With HSE06, we obtain for karrooite (Ti2MgO5) a calculated lowest direct bandgap of 4.54 eV. In experiments on it, the band gap is 3.6 eV (298 K).
With r²SCAN, we obtain for monoclinic Al2CaBaLi2N4 (P21/c) a calculated lowest direct bandgap of 1.75 eV.
With HSE06, we obtain for rhombohedral GaNiS2Cl (R3m) a calculated lowest direct bandgap of 3.01 eV.
With HSE06, we obtain for cubic Ga4Sb3As (P-43m) a calculated lowest direct bandgap of 0.71 eV and a calculated band gap with SOC of 0.25 eV. In experiments on GaAs0.25Sb0.75 (alloy, F-43m), the band gap is 0.68 eV (polycrystal, 300 K, optical).
With r²SCAN, we obtain for hexagonal TiMnSr2O6 (P63/mmc) a calculated lowest direct bandgap of 2.41 eV.
With HSE06, we obtain for Cs4Li3TaAs4 (I-42m) a calculated lowest direct bandgap of 2.26 eV and a calculated band gap with SOC of 1.76 eV.
Calculations on tetragonal AlCuGeSiP4 (I-4) with HSE06 yield a calculated lowest direct bandgap of 1.27 eV and a calculated band gap with SOC of 1.08 eV.
Calculations on CaMgAlPN4 (I-4) with HSE06 yield a calculated lowest direct bandgap of 5.61 eV.
Calculations on tetragonal TiPt2O6 (P42/mnm) with r2SCAN+U yield a calculated lowest direct bandgap of 1.01 eV.
With HSE06, we obtain for tetragonal Au4KCs4Br (P4/mmm) a calculated lowest direct bandgap of 1.64 eV and a calculated band gap with SOC of 0.72 eV.
With HSE06, we obtain for orthorhombic Ag2S3 (Fdd2) a calculated lowest direct bandgap of 1.76 eV.
With HSE06, we obtain for trigonal Nd6CO7 (P312) (remark: 4f levels left out) a calculated lowest direct bandgap of 1.25 eV.
Calculations on cubic InNa3N2 (Ia-3) with SCAN yield a calculated lowest direct bandgap of 0.51 eV.
Calculations on tetragonal SnAl2BeAs4 (I-42m) with HSE06 yield a calculated lowest direct bandgap of 1.82 eV.
Calculations on orthorhombic Al2BiLaO6 (Cmc21) with HSE06 yield a calculated lowest direct bandgap of 5.24 eV.
With HSE06, we obtain for LiInSi2N4 (Pc) a calculated lowest direct bandgap of 4.38 eV.